* Si(001)-(2×1) with all other surface sites capped by H, reaction Si4H10(g) → Si2H5* + Si2H5* (dissociative adsorption) at the two atoms of one dimer (bare Si and bare Si), 2.36 nm² surface cell: r²SCAN+rVV10 d(Si–Si) in the product, shorter of two new bonds 2.34 Å, final-state Si–Si bond length for the longer of the two newly formed bonds 2.36 Å